Computed values

* non-crystalline Si3N4 with areal densities of 4.3 F and 4.3 NH per square nanometre, reaction Mo(CO)6 → MoC6O6* (in which the surface's Si-N bond parts), 1.16 nm² cell: r2SCAN+rVV10 (remark: one patch of a glass that a learned potential made; the slab has a lower form) dTS(O–Si) of the bond formed in the reaction 2.25 Å, dTS(C–N) of the bond formed in the reaction 1.64 Å, dTS(Si–N) of the bond cleaved in the reaction 1.90 Å, lower bound on the saddle-point imaginary frequency 270 cm-1